Computed values

r2SCAN predicts that Ta3V6MnSi2 (P3m1) has a net magnetization of 0.00 μ_B/atom. r²SCAN+rVV10 gives Ta2Bi2O (P21) (remark: the magnetic order is undecided) a net magnetization of 0.01 μ_B/atom. HSE06 predicts that α-Ti3O5 has a net magnetization of 0.00 μ_B/atom. r2SCAN predicts that W3OsC2 (P-6m2) has a net magnetization of 0.00 μ_B/atom.